Crystal  Space group  Case  Functional  Result
LaCu₂O₄(111) slab  C2/c  -  DFT-r2SCAN  DFT-r2SCAN H₂O adsorption energy -0.93 eV; DFT-r2SCAN NH₃ adsorption energy -1.02 eV; H₂O adsorption energy minus NH₃ adsorption energy with the r2SCAN meta-GGA functional 0.088 eV
Y₁₂Ni₆Cd(110) slab  Im3̄  -  DFT-r2SCAN  DFT-r2SCAN H₂O adsorption energy -1.04 eV; DFT-r2SCAN NH₃ adsorption energy -0.98 eV; H₂O adsorption energy minus NH₃ adsorption energy with the r2SCAN meta-GGA functional -0.061 eV
CsAsSe₃(001) slab  P2₁  -  DFT-r2SCAN  DFT-r2SCAN H₂O adsorption energy -0.54 eV
BaPb₃O₄(101̄0) slab  P6̄2c  -  DFT-r2SCAN  DFT-r2SCAN H₂O adsorption energy -0.81 eV
Cu₆InGe(001) slab  Pmm2  -  DFT-r2SCAN  DFT-r2SCAN H₂O adsorption energy -0.43 eV; DFT-r2SCAN NH₃ adsorption energy -0.73 eV; H₂O adsorption energy minus NH₃ adsorption energy with the r2SCAN meta-GGA functional 0.301 eV
PuNi₂Si₂(103) slab  I4/mmm  -  DFT-r2SCAN  DFT-r2SCAN H₂O adsorption energy -0.75 eV; DFT-r2SCAN NH₃ adsorption energy -0.91 eV; H₂O adsorption energy minus NH₃ adsorption energy with the r2SCAN meta-GGA functional 0.159 eV
RuB  P-6m2  (11-21) surface  DFT-r2SCAN  DFT-r2SCAN H₂O adsorption energy -0.86 eV; DFT-r2SCAN NH₃ adsorption energy -1.24 eV; H₂O adsorption energy minus NH₃ adsorption energy with the r2SCAN meta-GGA functional 0.384 eV
RuIr4  I4/m  (121) surface  DFT-r2SCAN  DFT-r2SCAN H₂O adsorption energy -0.65 eV; DFT-r2SCAN NH₃ adsorption energy -1.20 eV; H₂O adsorption energy minus NH₃ adsorption energy with the r2SCAN meta-GGA functional 0.553 eV